Computed values

According to PBE0-D4//rev-vdW-DF2, solid Ga(iPr-guan)2(NMe2) (molecular solid crystallizing in P21/c, primitive cell containing 4 formula units) (remark: the same calculation in rev-vdW-DF2 missed its lab check on differences between like compounds) has a static sublimation energy (no vibrations) of 108.5 kJ/mol, a sublimation enthalpy at 298 K (estimated as the static energy minus 2RT) of 103.5 kJ/mol and a D4 dispersion part of the static sublimation energy of 124.8 kJ/mol.